Formula  Space group  Functional  Remark  Volume per atom [Å³/atom]
orthorhombic VGe₃S₈  Immm, no. 71  r2SCAN+D3(BJ)  not the ground state; doubtful  18.9
W2MnS4Se2  P3m1  r2SCAN+rVV10  not the ground state  19.4